DFT-r2SCAN gives BaBe2(BO3)2 in Fddd a frequency of the strongest IR mode of 1275 cm-1, an intensity of the strongest IR band of 2255 km/mol, an IR intensity summed over all modes of 9128 km/mol and a maximum polar-mode LO frequency ω_LO of 1459 cm-1.
r2SCAN+rVV10 gives K2CuAs in Cmcm (at 300 K) a phononic part of the thermal conductivity for heat flow along the crystallographic a axis of 1.5 W/m·K, a κ_L,b of 1.2 W/m·K and a lattice thermal conductivity κ_l in the c direction of 1.5 W/m·K.